Calculated properties

## tetragonal ZnCuAgSiSe₄ [I4̄, No. 82]
r2SCAN results
remark: without LO-TO splitting
ω_max(Γ): 383 cm⁻¹

## ZrNi2Si2 [I4/mmm]
HSE12s results
remark: without LO-TO splitting
ω_max(Γ): 484 cm⁻¹